We ran SevenNet-l3i5 (machine-learned potential) on ordered Sn<sub>0.5</sub>Si<sub>0.5</sub>C (space group P6<sub>3</sub>mc) (P3m1 chemical order, 50% hetero-pairs) and found that its energy relative to the P3m1 order with 25% unlike pairs is 13.90 meV/atom.
When HgZnSe2 (space group P63mc) (P3m1 order with 50% unlike pairs) is calculated with r2SCAN, the energy relative to the P3m1 order with 25% unlike pairs is 0.617 meV/atom.
When GaAlN2 (space group P3m1) (P3m1 order with 50% unlike pairs) is calculated with LDA (remark: doubtful: it includes the strain energy of another functional's geometry), the energy relative to the P3m1 order with 25% unlike pairs is 1.040 meV/atom.
When ordered CdS<sub>0.5</sub>Te<sub>0.5</sub> (space group P3m1) (P3m1 chemical order, 38% hetero-pairs) is calculated with Stillinger-Weber (force field), the energy relative to the P3m1 order with 25% unlike pairs is 0.096 meV/atom.
When ordered ZnSe<sub>0.5</sub>S<sub>0.5</sub> (space group P3m1) (P3m1 chemical order, 38% hetero-pairs) is calculated with PBEsol, the energy relative to the P3m1 order with 25% unlike pairs is 0.071 meV/atom.
When ordered InP<sub>0.5</sub>Sb<sub>0.5</sub> (space group P3m1) (P3m1 chemical order, 50% hetero-pairs) is calculated with r2SCAN, the energy relative to the P3m1 order with 25% unlike pairs is 2.853 meV/atom.
We ran PBE on ordered Cd<sub>0.5</sub>Zn<sub>0.5</sub>S (space group P3m1) (P3m1 chemical order, 38% hetero-pairs) and found that its energy relative to the P3m1 order with 25% unlike pairs is -0.061 meV/atom.